* YAgS2 (yttrium silver sulfide) [P2/m]: DFT-PBEsol calculated band gap 1.74 eV
* monoclinic Ga2S3 [Cc]: DFT-r2SCAN (remark: doubtful: two programs disagree under PBEsol) mean nearest-neighbour distance 2.247 Å, shortest bond length from Ga to its first coordination sphere 2.202 Å